Computed values

## single hydrogen atom substituted into the iridium lattice 1.8 Å beneath the (100) face, H sits at the side of the vacancy, whose formation is included
r2SCAN+rVV10 on rescaled rev-vdW-DF2 geometries results
remark: the same calculation in rev-vdW-DF2 missed its lab check on pure metals; the real surface reconstructs, unlike this one; metastable, as the impurity lies lower away from the site
substitution energy (H taken from gaseous ½ H2, Ir returned to solid Ir): 1.76 eV
segregation energy (from the like site 3.8 Å deep, negative if this site is favored): -0.24 eV

## H interstitial in amorphous In-Sn-Zn-O (In:Sn:Zn = 1:1:1), 150-atom sample no. 5
r2SCAN results
remark: a learned potential made the glass; not checked against measurements; the RPA puts such levels lower in energy; the trap may ionise in a larger cell
transition level below conduction band (+1/-1, between each charge's most stable site): -0.80 eV

## CH$_{3}$OH* → CH$_{3}$O* + H* on Mo(110) precovered with 2.9 (CH$_{3}$)$_{3}$CN/nm², 1.75 nm² cell
r2SCAN+rVV10//rev-vdW-DF2 results
remark: the same calculation in rev-vdW-DF2 missed its lab check on clean surfaces' barriers; the clean surface's cell may differ in width
energy of the transition state less that on the clean surface, both relative to the gas: 0.38 eV

## missing oxygen atom in amorphous In-W-Zn oxide with In, W and Zn in the atomic ratio 3:1:2
HSE06 results
remark: a learned potential made the glass; not checked against measurements
standard deviation over sites of the lowest single-hop barrier (charge +2, the vacancy moves): 0.31 eV

## baddeleyite-type HfO$_{2}$, $\mathrm{Zr_{Hf}}$-$\mathrm{Cu_{i}}$, in its lowest form at each charge
DD-r2SCAN results
remark: not checked against measurements
relaxation volume (charge +1, Fermi level at the valence band top): 6.1 Å³
relaxation volume (charge +1, Fermi level at the conduction band bottom): 7.3 Å³
slope of the formation energy with tensile biaxial strain in the (001) plane (charge +1, Fermi level at the valence band top): -112 meV/%
slope of the formation energy with tensile strain under uniaxial stress along [100] (charge +1, Fermi level at the valence band top): -11 meV/%

## amorphous SiO$_{2}$ film on amorphous InGaZnO$_{4}$, added N atom (bonded to 1 H at 1.02 Å and 3 In at 2.14 to 2.18 Å; 1.2 Å into the amorphous InGaZnO4 from the interface) at an O vacancy with added NH (charge 0; 1.6 Å into the amorphous InGaZnO4 from the interface) in a stack
HSE06 results
remark: one small model of the interface
intrinsic-atomic-orbital (IAO) charge of N (ground state): -0.90 e

## alpha-Al2O3 (space group R-3c), Cl on O's site next to Ge on Al's site, charge +1, spin 1/2, about C1 symmetry, nucleus: O with 3 Al at 1.83 to 1.97 Å and 1 Ge at 2.01 Å, 2.01 Å from the atom with the most spin
DD-PBE0 on HSE06 geometries results
remark: this charge is never the stable one
isotropic ¹⁷O hyperfine coupling a: -135 MHz
axial ¹⁷O hyperfine coupling b (A∥ = a + 2b): -22.3 MHz
quadrupole coupling eQVzz/h of ¹⁷O: 2.51 MHz
net spin on the atom (in its Voronoi cell): 0.132 electrons

## polar Pca2₁ HfO$_{2}$ with cation-site fractions of 6.25% La and 6.25% Nb, clamped to the polar phase's (001) plane at -2% biaxial strain, in its own lowest orientation, one quasi-random Hf28La2Nb2O64 cell
LDA results
remark: not checked against measurements
shortest edge of the pseudocubic cell: 4.917 Å
middle edge of the pseudocubic cell: 5.099 Å
longest edge of the pseudocubic cell: 5.226 Å

## HfZrO4 (space group Pc), Sc on Hf's site next to interstitial H, polar orthorhombic phase, Hf and Zr in alternate (001) planes, charge 0
r2SCAN results
Bader charge of O (one atom 4.7 Å from the defect's centre): -1.34 e
Bader charge of O (one atom 5.0 Å from the defect's centre): -1.33 e

## intermediate complex in the ligand exchange Ti(CH$_{3}$)Br$_{3}$ + Al(CH$_{3}$)$_{3}$ → Ti(CH$_{3}$)$_{2}$Br$_{2}$ + Al(CH$_{3}$)$_{2}$Br in the gas phase, singlet, with both the old and the new bonds
ωB97M-V//ωB97X-D3(BJ) results
remark: not checked against measurements
enthalpy at 298 K relative to the separated reactants: -25.1 kJ/mol

## pristine TiN(100), ordered monolayer of the carboxylic acid C12H24O3 (R-COOH → RCOO* + ½ H2, R = 11-hydroxyundecyl), 4.48 molecules per nm², 2 per cell
r2SCAN+rVV10 on rev-vdW-DF2 geometries results
remark: this kind of calculation missed its lab check; such changes were mostly too negative
change in work function on coating: 0.20 eV

## CO$_{2}$(ads) → CO(ads) + O(ads) on Al/Cu-terminated η2-CuAl(001) in the b < c < a axis setting
r2SCAN+rVV10//rev-vdW-DF2 results
remark: the same calculation in rev-vdW-DF2 missed its lab check
activation barrier from the adsorbed reactant: 1.00 eV
energy of the transition state relative to the gas-phase reactant: -0.64 eV

## reaction SiH$_{2}$Cl$_{2}$* → SiH$_{2}$Cl* + Cl* on Ni-terminated δ-Ni$_{2}$Si(100) (axes b < a < c) precovered with 2.9 PF$_{3}$ per nm², 1.05 nm² cell
harmonic transition-state theory on RPBE//rev-vdW-DF2 results
remark: the layer rearranges into a higher form than its reference, and a lower one may exist; it may split as it lands; the barrier may be too low, as DFT didn't follow the whole path
log10 of the forward rate constant in s⁻¹ (200 °C): 5.6
log10 of the forward rate constant in s⁻¹ (300 °C): 6.9
log10 of the forward rate constant in s⁻¹ (400 °C): 7.8

## O vacancy with added 2 H near the interface of SiO2 on the polar faces of 4H-SiC, 2.6 Å into the amorphous SiO2 from interface 1, the Si face, (0001), of 4H-SiC against SiO2
HISS results
remark: one site in one model; the carrier is trapped on other atoms nearby; includes a wider rearrangement of the stack; its rebonding leaves an atom further out short of a bond; not checked against measurements
binding energy (positive if bound) relative to 2 free H atoms (charge +1 before and after): 5.65 eV

## OH-containing amorphous SiO$_{2}$ (OH/Si molar ratio 1/6, cell composition Si$_{36}$O$_{75}$H$_{6}$), reaction Si-O + HBr → Si-Br + H-O of one molecule with one Si-O bond, at one 1.61 Å bond picked for a low product, with the attacked Si bonded to 4 O, and the leaving O to 2 Si at an angle of 141° to the bond
r2SCAN+rVV10 results
remark: the glass is a bond-switching model
zero-point correction to the energy of the molecule beside the bond before it reacts (relative to the free gas and the empty glass): 0.05 eV
zero-point correction to the reaction energy (from the free gas and the empty glass): 0.14 eV

## clean bixbyite In$_{2}$O$_{3}$(111) surface, surface O atom (bonded to 2 In, and to N of the adsorbate; 0.1 Å below the adsorbate-free surface's top heavy atom) beside reacted NF3 (split into NO (with O from the slab, on O) and 3 × F (on In)), coverage 0.56 per nm²
PBEsol ΔSCF on r2SCAN+rVV10 geometries results
remark: its lab check passed, but had no case like this; other products may be lower; less sure, as electrons probably drifted into a level that the hole pulls down
core-level O 1s binding energy (from the vacuum level of the adsorbate-free surface, calibrated to one measured line): 537.38 eV
core-level O 1s binding-energy shift (relative to the substrate's own line): 2.27 eV